Within r2SCAN, neutral antisite indium on the aluminum sublattice (In$_\text{Al}$) in Ti$_2$Pd$_2$Au$_2$InAl (P$\bar{4}$m2) (cell size N$_{atoms}$ = 32) is found to have an average DOS within approximately ±0.4 eV of the Fermi level of 0.545 states/eV per atom.

Within PET-OMAD-S (machine-learned potential), a neutral Pt vacancy (7-fold site) in Nb4Pt5Ge5 (C2) (28-atom cell, from the pure elements) is found to have an energy of formation of 2.29 eV.

Ta5W4Cu (P4/mmm) was studied in PBEsol, where its bulk modulus K equals 244 GPa.

Within HSE06+D3(BJ), a neutral sulfur vacancy defect (Vac$_\text{S}$) (next to 1 H) in HSbS$_2$ (P$\bar{1}$) (vs. pure elements, 32 atoms/cell) (remark: doubtful: it includes the strain energy of another functional's geometry) is found to have an energy of formation of 1.38 eV.

the SrYAgSe$_3$ (100) surface (P2$_1$/m) (8.0 Å thick film) was studied in HSE06 (remark: doubtful: it includes the strain energy of another functional's geometry), where its surface energy equals 0.73 J m-2.

When In2O3 (Ia-3) is measured, the ionisation energy is 8.15 eV. The (11-20) surface of corundum-type In2O3 (R-3c) (8.3 Å film) was studied in r2SCAN+rVV10, where its ionization energy equals 6.86 eV.

A 2D form of monoclinic ReMo4S8Se2 (Cm) (number of layers: 1) was studied in HSE06+D3(BJ) (remark: doubtful: the average over energy may be far from the value at the Fermi level itself, and can even change the other way), where its average DOS within approximately ±0.2 eV of the Fermi level equals 0.217 states/eV per atom.

Within r2SCAN, a 2D sheet of cadmium dichloride is found to have an ionization energy of 8.38 eV.